Simulation summary

Task: estimate the harmonic transition-state theory on RPBE//rev-vdW-DF2 result for Mo(c-CCHCHCHCH)(CH₂CHCH₂)(CO)₂* → Mo(CH₂CHCH₂)(CO)₂* + c-CCHCHCHCH* on Mo(321) (remark: the saddle has no imaginary mode on a rigid slab).
Answer: log10 of the forward rate constant in s⁻¹ (200 °C) 8.6, log10 of the forward rate constant in s⁻¹ (300 °C) 9.4, log10 of the forward rate constant in s⁻¹ (400 °C) 9.9 and log10 of the backward rate constant in s⁻¹ (300 °C, per site at unit coverages) -2.8

Q: What does harmonic transition-state theory on r²SCAN+rVV10//rev-vdW-DF2 give for the dissociation of adsorbed CH₂CNC into adsorbed CHCNC and H on Ru(101̄5) (remark: the same calculation in rev-vdW-DF2 missed its lab check on barriers)?
A: The log10 of the forward rate constant in s⁻¹ (200 °C) is 4.7, the log10 of the forward rate constant in s⁻¹ (300 °C) is 6.2, the log10 of the forward rate constant in s⁻¹ (400 °C) is 7.3 and the log10 of the backward rate constant in s⁻¹ (300 °C, per site at unit coverages) is 3.9.

Task: estimate the harmonic transition-state theory on optB88-vdW//rev-vdW-DF2 result for the step from cyclo[C(CHCH)CCHCHCH]* and O* (initial state) to cyclo[C(CCH)CCHCHCH]* and OH* (final state) on the Ir(211) facet (remark: the same calculation in rev-vdW-DF2 missed its lab check on barriers).
Answer: log10 of the forward rate constant in s⁻¹ (200 °C, per site at unit coverages) -5.7, log10 of the forward rate constant in s⁻¹ (300 °C, per site at unit coverages) -2.3, log10 of the forward rate constant in s⁻¹ (400 °C, per site at unit coverages) 0.2 and log10 of the backward rate constant in s⁻¹ (300 °C, per site at unit coverages) -2.4